CrWO4(102) surface (space group P21/c) by r²SCAN+U → E_surf 1.5 J/m²